DFT results

RPBE//rev-vdW-DF2 predicts that the decomposition of adsorbed Al(acac)Cl₂ to adsorbed AlCl₂ and an adsorbed acetylacetonate ligand on the Al/Co-terminated (110) surface of CoAl (acac: acetylacetonate) (remark: this method puts whole depositions too far uphill) has a reaction energy (each species adsorbed separately) of 0.44 eV. r²SCAN+rVV10//rev-vdW-DF2 gives SiHCl2 adsorbed on Si-terminated tetragonal MoSi2(112) precovered with 12.1 O per nm² (1.24 nm² cell) (remark: the same calculation in rev-vdW-DF2 missed its lab check on clean surfaces; the surface itself rearranges; an adsorbed state may be short-lived; the layer has a lower arrangement that the search missed; may include a further rebuilding of the surface) a change in adsorption energy from the clean surface (positive if weaker) of 0.76 eV. DD-RSH-CAM predicts that a Pd_Zr center in ferroelectric orthorhombic ZrO₂ has a zero phonon line (electron capture at charge -1) of 3.66 eV, a relaxation energy (electron capture at charge -1) of 1.49 eV, a mean phonon energy (electron capture at charge -1) of 73 meV, a lower bound on the Huang Rhys factor (electron capture at charge -1) of 20.5, a classical barrier to nonradiative capture (electron capture at charge -1) of 0.79 eV and an emission peak if radiative (electron capture at charge -1) of 2.17 eV. RPBE on r²SCAN geometries gives Na diffusion by exchange with a vacancy in Mo (Im3̄m) (substitutional on the Mo site, paired with V_Mo) (remark: the same calculation in r2SCAN missed its lab check on differences between solutes) an activation energy of diffusion with equilibrium vacancies of 3.71 eV and an activation energy of diffusion at a fixed vacancy concentration of 0.92 eV. HSE06 hybrid DFT gives N on O's site in amorphous In-Ga-Zn oxide (In:Ga:Zn = 2:1:1) (mean over sites) (remark: a learned potential made the glass; not checked against measurements, and a related check on crystals missed; the RPA puts such levels lower in energy) a transition level below conduction band (+1/-1) of 0.75 eV. rev-vdW-DF2 gives the reaction Mo((CH3)3CN)(N(CH3)2)* → Mo(N(CH3)2)* + (CH3)3CN* on Si-terminated Mo3Si(110) (remark: this method puts whole depositions too far uphill) a reaction energy (each species adsorbed separately) of 0.29 eV. r²SCAN+rVV10 on rescaled rev-vdW-DF2 geometries predicts that a single O_Si defect 4.5 Å beneath the Si-terminated CoSi₂(111) surface (oxygen relaxes away from the ideal site) (remark: the same calculation in rev-vdW-DF2 missed its lab check on pure metals; the thin clean slab is slightly more stable with its upper planes slid; in this small cell a structure with slid planes lies lower) has a substitution energy (O taken from gaseous H2O minus H2, Si returned to solid Si) of 3.09 eV. HSE06 hybrid DFT predicts that Vac_N-Ti_Si in beta-Si₃N₄ (charge 0, spin 1/2, on the N site with 3 Si at a mean 1.73 Å, about Cs symmetry, nucleus: Si with 3 N at 1.73 to 1.77 Å, 2.66 Å from the atom with the most spin) (remark: the isotropic part lacks core polarization) has a principal ²⁹Si hyperfine value (smallest in size) of -103 MHz, a principal ²⁹Si hyperfine value (middle in size) of -105 MHz and a principal ²⁹Si hyperfine value (largest in size) of -138 MHz.